Calculated properties

formula	space group	functional	remark	result
Hf5BN4	I4/m, No. 87	r²SCAN	92% if the elements aren't told apart	percentage area of the main crystallographic form in the equilibrium habit 58 %
Cr3Ir7	C2/m	r²SCAN	69% if the elements aren't told apart	percentage area of the main crystallographic form in the equilibrium habit 38 %
ThY4N5	I4/m, No. 87	r²SCAN	100% if the elements aren't told apart	percentage area of the main crystallographic form in the equilibrium habit 67 %
Ni2Co5	C2/m, No. 12	r²SCAN	65% if the elements aren't told apart	percentage area of the main crystallographic form in the equilibrium habit 33 %
Ga2Co5Mn	I4/mmm, No. 139	r²SCAN	59% if the elements aren't told apart	percentage area of the main crystallographic form in the equilibrium habit 32 %
Sc6SiS5	C2/m, No. 12	r²SCAN+rVV10	100% if the elements aren't told apart	percentage area of the main crystallographic form in the equilibrium habit 67 %
ordered Hf0.5Zr1.5N	Amm2, No. 38	r²SCAN+rVV10	43% if the elements aren't told apart	percentage area of the main crystallographic form in the equilibrium habit 22.9 %
AuGeTe	Pmn2_1, No. 31	r²SCAN	-	percentage area of the main crystallographic form in the equilibrium habit 81 %; flatness of the equilibrium crystal habit 7.412; elongation of the Wulff shape 1.15; E_form (5 nm NP) 0.017 eV per atom
Hf5TaN6	C2/m	r²SCAN	100% if the elements aren't told apart	percentage area of the main crystallographic form in the equilibrium habit 67 %
Ga5ZnSc2	Pbam, No. 55	r²SCAN	40% if the elements aren't told apart	percentage area of the main crystallographic form in the equilibrium habit 24 %
Si2Se	P2/c, No. 13	r²SCAN	-	percentage area of the main crystallographic form in the equilibrium habit 86 %; flatness of the equilibrium crystal habit 10.26; elongation of the Wulff shape 1.367; degree of sphericity of the equilibrium crystal habit 0.40
La5AsS4	I4/mmm, No. 139	GGA-PBEsol	100% if the elements aren't told apart	percentage area of the main crystallographic form in the equilibrium habit 67 %
Ni8GeSi7	P-1	r²SCAN	22% if the elements aren't told apart	percentage area of the main crystallographic form in the equilibrium habit 12.4 %
Ti8ON3	C2/m, No. 12	r²SCAN+rVV10	73% if the elements aren't told apart	percentage area of the main crystallographic form in the equilibrium habit 49 %
Sc4TaN5	Immm	r²SCAN	100% if the elements aren't told apart	percentage area of the main crystallographic form in the equilibrium habit 66 %
Rh7Cr3	C2/m, No. 12	r²SCAN	63% if the elements aren't told apart	percentage area of the main crystallographic form in the equilibrium habit 35 %